ScZr2MgN (space group P4/mmm) / HISS (remark: without LO-TO splitting) / highest Γ-point phonon frequency 537 cm-1
chalcopyrite magnesium germanium diphosphide, +2.25% shear strain between [100] and [001] / LC-ωPBE+SOC (remark: without LO-TO splitting) / highest Γ-point phonon frequency 434 cm-1